Calculated properties

F₅NOSi (space group No. 1) was studied in hybrid DFT (HSE06), where its theoretical E_g^dir equals 4.89 eV.
O₄VW (space group No. 13) was studied in HSEsol, where its theoretical E_g^dir equals 1.48 eV, its theoretical density equals 7.64 g/cm³ and its decomposition energy (negative if stable) equals 66 meV per atom.
Ge₂O₆Ti (space group No. 136) was studied in DFT (r2SCAN), where its theoretical E_g^dir equals 1.92 eV.
Within hybrid DFT (HSE06), BaO₇P₂Pd (space group No. 15) is found to have a theoretical E_g^dir of 3.81 eV and a theoretical electronic band gap E_g with SOC included of 3.76 eV.